r²SCAN run on Sc3PdAl2 [P4/mmm] finished: shortest Sc–Pd distance = 2.85 Å, shortest Sc–Al distance = 2.92 Å
r²SCAN run on intermetallic Ca4InSn3 [Pmm2] finished: shortest In–Sn distance = 2.92 Å, Sn–Sn nearest-neighbor distance = 2.92 Å, shortest Ca–Sn distance = 3.25 Å, shortest Ca–In distance = 3.27 Å